First-principles data

ordered GaP₀.₂₅Sb₀.₇₅ (R3m), Si_Sb (site 2 of 3), 1/12 substitution by r2SCAN → substitution energy 0.7 eV
Sn₃HgSbAs(010) slab (P2₁/m), 6.1 Å slab by PBEsol → mean density of states in a window of roughly ±0.2 eV centred on E_F 0.343 states/eV per atom
Nb2W8Mo (C2/m), (001) surface, 6.8 Å film by HSE06 → mean density of states in a window of roughly ±0.2 eV centred on E_F 0.720 states/eV per atom
V3Cu (Cmmm), (010) surface, 7.8 Å film by r2SCAN → work function Φ 4.5 eV
Ag₃Zr₂(110) slab (I4/mmm), 9.5 Å slab by r2SCAN+SOC → mean density of states in a window of roughly ±0.2 eV centred on E_F 0.740 states/eV per atom
Ni₂ZrSi₂ (I4/mmm), Ga_Si, Ga doping level: 5.56% by PBEsol → mean density of states in a window of roughly ±0.4 eV centred on E_F 0.616 states/eV per atom
Ti₅GeSb₂(101) slab (I4/mcm), 6.9 Å slab by BEEF-vdW (remark: doubtful: it includes the strain energy of another functional's geometry) → surface formation energy 1.5 J/m2
CoCdOS(100) slab (P4/nmm), 11.2 Å slab by HSE06 (remark: doubtful: it includes the strain energy of another functional's geometry) → surface formation energy 0.7 J/m2
PbSnLi₄S₄Se₂ (Cm) by PET-OMAD-S (machine-learned potential) → volume per atom 23 Å3/atom
GaAlHgSe₂Te₂ (C2) by HSE06 → theoretical band gap 1.8 eV
NiMnS₄ (C2/m) by r2SCAN → magnetic moment 0.5 μB/atom
AlY₃Mg₂ (P3̄m1) by optB88-vdW → mean density of states in a window of roughly ±0.4 eV centred on E_F 0.886 states/eV per atom
AlCuCoTa(110) slab (F4̄3m), 8.4 Å slab by PBEsol → surface formation energy 2.3 J/m2
Cu2B2SSe3 (C2), Ag substituting for Cu, 1 in 8 by HISS → theoretical widest band gap in the vicinity of the Fermi level 2.763 eV, theoretical highest occupied to lowest unoccupied eigenvalue gap 2.763 eV
FeKAs(100) slab (P4/nmm), 3.8 Å slab by PBEsol (remark: doubtful) → spin polarization P close to the Fermi level -47.66 %
Pb₂Lu(100) slab (I4/mmm), 7.7 Å slab by LDA (VWN) → theoretical band gap 0.0 eV